Task: estimate the MACE-MPA-0 (machine-learned potential) result for an As substitutional on Si (site 5 of 6) in Ge2Si3 (R3m) (1 in 24).
Answer: substitution energy 0.1 eV

Task: estimate the PBEsol result for substitutional Si in Ge (P-3m1) (under -2% of biaxial strain in the (0001) plane, 1 in 36) (remark: doubtful: it includes the strain energy of another functional's geometry).
Answer: substitution energy 0.1 eV

Q: What does r²SCAN+SOC give for a Sn substitutional on Sb in Th2SbN2 (I4/mmm) (under -2% of biaxial strain in the (001) plane, 1 in 5) (remark: doubtful: it includes the strain energy of another functional's geometry)?
A: The substitution energy is 0.9 eV.

Task: estimate the PET-OMat-S (machine-learned potential) result for a P substitutional on Sb in Al4SbAs3 (P-43m) (1 in 4).
Answer: substitution energy -1.2 eV

Q: What does PBEsol give for a Sb substitutional on Si (5-fold site) in lanthanum rhodium silicide (LaRhSi3) (I4mm) (1 in 15)?
A: The substitution energy is 0.6 eV.

Task: estimate the PBEsol+D3 result for a Sb substitutional on P in Na3PSe4 (P-42_1c) (1 in 4) (remark: doubtful: it includes the strain energy of another functional's geometry).
Answer: substitution energy 0.4 eV

Q: What does PET-OMat-S (machine-learned potential) give for a Ge substitutional on Si (site 5 of 7) in molybdenum cobalt nickel silicide (MoCoNi3Si7) (R3m) (1 in 21)?
A: The substitution energy is 0.4 eV.

Task: estimate the PET-MAD-S 1.6 (machine-learned potential) result for In substituting for Ag in AgCu5Sn2 (Pmm2) (1 in 4).
Answer: substitution energy 0.3 eV